{"formula": "Heusler Fe2TiSi", "xc": "r2SCAN+rVV10", "formation energy from the elements [eV/atom]": -0.55}
{"formula": "GaInAs2 strained by +0% and capped with InP, cation layer first", "xc": "HSE06 with PBE spin-orbit shift and PBE potential alignment", "remark": "positive if it keeps its carrier in the second material", "valence-band discontinuity ΔEV [eV]": 0.432, "conduction band offset (CBO) [eV]": 0.403}
{"formula": "Ni9S8", "sg": "Fm-3m", "xc": "r2SCAN+rVV10", "largest atom-resolved magnetic moment [Bohr magnetons]": 1.17, "net magnetization [T]": 0.22, "Fermi-level spin polarization magnitude [%]": 51, "energy by which FM order is favored over the best competing order [meV per magnetic atom]": 225}
{"formula": "NbN on nitride planes Al·Al·Al·Al·Al·Al·Al on GaN at −2.4% strain, In in channel plane 4", "xc": "PBE", "remark": "planes in order from the GaN", "2DEG density [10¹²/cm²]": 18.3, "avg. barrier height [eV]": 1.85, "minimum nitride-plane buckling [Å]": 0.61, "two-dimensional electron gas (2DEG) depth [Å]": 8.20, "sub-band separation [eV]": 1.19}
{"formula": "KLaTe2 (potassium lanthanum telluride)", "sg": "R-3m, No. 166", "xc": "an optimally tuned hybrid (PBE-based, with a spin-orbit correction)", "calculated difference between the minimum direct gap and the fundamental gap with the optimally tuned hybrid functional [eV]": 0.71}
{"formula": "type-B NiSi2/Si interface with Ir first and a doping concentration of 3 × 10²⁰ cm⁻³", "xc": "PBE", "W_sep [J/m^2]": 2.37}
{"formula": "La3Ge (lanthanum germanide)", "sg": "Pm-3m, No. 221", "case": "(100)-oriented surface", "xc": "PBE", "surface formation energy [J/m^2]": 0.74}
{"formula": "NaCl-type SrSe", "experiment": "density = 4.54 g/cm³, cohesive energy = 776 kJ/mol, or 4.02 eV per atom (heats of formation)", "xc": "r2SCAN", "density [g/cm^3]": 4.48, "decomposition energy (negative if stable) [meV per atom]": -511, "cohesive energy of the solid [eV/atom]": 4.54}